## AlCaAsO (P63mc), neutral Ar interstitial (Ar_i), pure-element reservoirs, 32-atom supercell
SevenNet-l3i5 (machine-learned potential) results
defect formation enthalpy ΔHf: 1.06 eV

## ordered HfNbSe1.5S0.5Te2 (P1)
LDA results
remark: doubtful: it includes the strain energy of another functional's geometry
formation energy from the elements: -0.90 eV atom⁻¹